At the B3LYP level, rhombohedral CaLa<sub>2</sub>MnO<sub>6</sub> (No. 148) shows a largest single-site spin moment (m<sub>max</sub>) of 2.681 Bohr magnetons.
According to HSE06+D3(BJ), CuCoCl3 (Cmc21) has a largest single-site spin moment (m<sub>max</sub>) of 2.632 Bohr magnetons.
At the HSE06+D3 level, C16H24F4CuN2 (C2) shows a largest single-site spin moment (m<sub>max</sub>) of 0.783 Bohr magnetons.
According to WC, rhombohedral CuAlF<sub>6</sub> (No. 148) has a largest single-site spin moment (m<sub>max</sub>) of 1.074 Bohr magnetons.